{"compound": "orthorhombic VCrC", "space_group": "Fdd2", "method": "r2SCAN meta-GGA", "G [GPa]": 136, "modulus of elasticity [GPa]": 328, "ν": 0.21, "crystal density [g cm⁻³]": 6.12, "bulk modulus of elasticity [GPa]": 185, "Ranganathan–Ostoja-Starzewski anisotropy index": 0.13}
{"compound": "rhombohedral Mg4PtAu", "space_group": "R-3m", "method": "r2SCAN meta-GGA", "unscreened plasma frequency [eV]": 6.04, "root mean square (RMS) electron velocity on the Fermi surface [×10⁵ m/s]": 8.97, "ρλ [×10⁻¹⁶ Ω m²]": 13.0, "smallest principal plasma frequency [eV]": 5.62, "largest intraband plasma frequency [eV]": 6.24, "ρ0λ along the best axis [×10⁻¹⁶ Ω m²]": 12.5}